formula; space group; theory; result
MnFe₁₅; Pm-3m; LAK; magnetic moment per atom 2.75 μB per atom
PbAg₂AlSe₄; I222; PET-OMat-S (machine-learned potential); atomic volume 25.0 Å³ per atom